Q: What does HSE06 give for an O vacancy near the interface of monoclinic HfO2(001) on amorphous SiO2 (5.9 Å into the monoclinic HfO2 from interface 1, at a site bonded to 3 Hf) (remark: one site in one model; this method missed its lab check)?
A: The E_opt(+2→+1) above the valence-band top of monoclinic HfO2 is 4.79 eV, the reorganization energy in the final charge state, q = +2 → +1 is 1.22 eV, the E_opt(+1→+2) above the valence-band top of monoclinic HfO2 is 2.28 eV, the reorganization energy in the final charge state, q = +1 → +2 is 1.29 eV and the mass-weighted structural difference between the equilibrium geometries in charge states +2 and +1 is 3.9 amu^½ Å.